Simulation summary

When N_O (site 3 of 3) in Na₂O₃Te [P2₁/c, no. 14] (1 of 24 replaced) is calculated with r2SCAN0, the calculated gap between the highest occupied and lowest unoccupied levels is 3.312 eV, the total spin magnetic moment of the cell is 1 μ_B and the largest single-site spin moment (m_max) is 0.698 μ_B.
When Hf_Co in FeSi-type CoSi (6.25% Hf-doped) is calculated with mBEEF, the calculated gap between the highest occupied and lowest unoccupied levels is 0.000 eV.
When neutral Cuᵢ in CaCoO₈S₂ [C2/m, no. 12] (36-atom host supercell) is calculated with HSE06, the calculated gap between the highest occupied and lowest unoccupied levels is 0.306 eV, the total spin magnetic moment of the cell is 8 μ_B and the largest single-site spin moment (m_max) is 2.707 μ_B.
When neutral V_Ge in GeSi₆ [R3̄m, no. 166] (42-atom host supercell) is calculated with HSE06 (remark: doubtful: a label or description may not fit the structure that was computed), the calculated gap between the highest occupied and lowest unoccupied levels is 0.000 eV.
When a neutral Bi vacancy (site 1 of 2) in RbKSn2Bi2 [P3m1] (24-atom cell) is calculated with HSEsol, the calculated gap between the highest occupied and lowest unoccupied levels is 0.000 eV and the largest single-site spin moment (m_max) is 0.077 μ_B.
We ran HISS on Fe_W in ordered W₀.₅Mo₀.₅Se₂ [P6̄m2, no. 187] (1 of 4 replaced) (remark: doubtful: the k-points may have missed a band edge, or a crossing of bands) and found that its calculated gap between the highest occupied and lowest unoccupied levels is 0.091 eV.
We ran HISS on Rb2NaErF6 [Fm-3m] and found that its calculated gap between the highest occupied and lowest unoccupied levels is 8.100 eV and its largest single-site spin moment (m_max) is 2.950 μ_B.
We ran PBEsol on Te substituting for Sb (site 5 of 6) in Ga5AlSb6 [Pm] (1 in 12) and found that its calculated gap between the highest occupied and lowest unoccupied levels is 0.000 eV.